r²SCAN+rVV10 gives A15 Nb3Au (111) grown on hexagonal Ti5Si3 (0001) a work of separation of 4.45 J/m², a shortest distance across of 2.51 Å and a contact potential of -0.41 eV.
r²SCAN+rVV10 gives cubic Lu2Ti2O7 (110) grown on 1:2 ordered perovskite Ba3MgNb2O9 (11-20) a work of separation of 1.53 J/m², a shortest distance across of 2.05 Å and an interface dipole of -0.41 eV.
r²SCAN+rVV10 gives TiSi2 (010) [Cmcm] grown on hexagonal CaAgP (10-10) (remark: this method failed a lab check: work of separation) a work of separation of 2.32 J/m².
r²SCAN+rVV10 gives P4/mmm NbRu(110) on Cmcm InPO4(010) (remark: this method failed a lab check: work of separation) a work of separation of 2.26 J/m².
r²SCAN+rVV10 gives tetragonal CsN3 (100) grown on cubic BaSe (100) a work of separation of 0.37 J/m², a shortest distance across of 2.76 Å and an interface dipole of -0.76 eV.
r²SCAN+rVV10 gives orthorhombic SrNbO3 (101) grown on orthorhombic AgCuS (010) (remark: this method failed a lab check: work of separation) a work of separation of 1.32 J/m².
r²SCAN+rVV10 gives bcc Nb (111) grown on AlB2-type YSi2 (11-20) a work of separation of 3.03 J/m², a shortest distance across of 2.64 Å and a contact potential of 0.12 eV.
r²SCAN+rVV10 predicts that Fm-3m Mg2Ge(111) on Pm-3m ScF3(110) has a work of separation of 0.88 J/m², a shortest distance across of 1.97 Å and an interface dipole of -2.70 eV.
r²SCAN+rVV10 predicts that tetragonal CuAl2 (110) grown on rock-salt PaAs (100) has a work of separation of 2.00 J/m², a shortest distance across of 2.45 Å and a contact potential of 1.14 eV.
r²SCAN+rVV10 gives hexagonal MoN (11-20) grown on rhombohedral RbTmO2 (0001) (remark: this method failed a lab check: work of separation) a work of separation of 0.43 J/m².
r²SCAN+rVV10 predicts that cubic AlP (110) grown on orthorhombic ZnGeN2 (010) has a work of separation of 1.78 J/m², a shortest distance across of 1.76 Å and an interface dipole of 0.35 eV.
r²SCAN+rVV10 gives orthorhombic Ru2Si (010) grown on orthorhombic GdAlO3 (001) (remark: this method failed a lab check: work of separation) a work of separation of 1.61 J/m².
r²SCAN+rVV10 predicts that cubic HfPdSn (110) grown on zircon-type HfSiO4 (101) has a work of separation of 1.56 J/m², a shortest distance across of 2.13 Å and an interface dipole of 2.13 eV.
r²SCAN+rVV10 gives Fm-3m TiC(100) on I-42d AgInS2(101) (remark: this method failed a lab check: work of separation) a work of separation of 0.90 J/m².
r²SCAN+rVV10 predicts that antifluorite K2S (111) grown on trigonal Ge2As2Te5 (0001) has a work of separation of 0.23 J/m², a shortest distance across of 3.41 Å and an interface dipole of -1.02 eV.
r²SCAN+rVV10 gives Cmcm TiSi2(021) on P-3m1 HfS2(0001) (remark: this method failed a lab check: work of separation) a work of separation of 0.33 J/m².